With DFT-r2SCAN, we obtain for Pt3AgAu2 (space group P-3m1) an imaginary part of the interband dielectric function at 0.5 eV of 50, an imaginary part of the interband dielectric function at 0.75 eV of 45, an imaginary part of the interband dielectric function at 1 eV of 32, an imaginary part of the interband dielectric function at 1.25 eV of 25, an imaginary part of the interband dielectric function at 1.5 eV of 21 and an imaginary part of the interband dielectric function at 2 eV of 17.
With DFT-r2SCAN, we obtain for Rh$_{4}$ZnAl$_{5}$ (space group P4/mmm) an imaginary part of the interband dielectric function at 3 eV of 12 and an imaginary part of the interband dielectric function at 5 eV of 6.7.
Calculations on Sr2Ni3PdSb4 (space group P-4m2) with DFT-r2SCAN yield an imaginary part of the interband dielectric function at 3 eV of 8.1 and an imaginary part of the interband dielectric function at 5 eV of 7.7.
With DFT-r2SCAN, we obtain for WPt2Ag (space group P4/mmm) an imaginary part of the interband dielectric function at 0.5 eV of 70, an imaginary part of the interband dielectric function at 0.75 eV of 62, an imaginary part of the interband dielectric function at 1 eV of 47, an imaginary part of the interband dielectric function at 1.25 eV of 41, an imaginary part of the interband dielectric function at 1.5 eV of 29 and an imaginary part of the interband dielectric function at 2 eV of 23.